Cu_Ga near the a-SiO₂/a-InGaZnO₄ interface, 2.8 angstroms inside the InGaZnO₄ (amorphous) from interface 1 | r²SCAN (remark: one site in one model; shallow levels aren't counted; includes a wider rearrangement of the stack) | lowest-formation-energy charge state with the Fermi level at the valence band edge of amorphous InGaZnO₄: 1 e | stable defect charge for the Fermi level at the bottom of the conduction band of amorphous InGaZnO₄: -1 e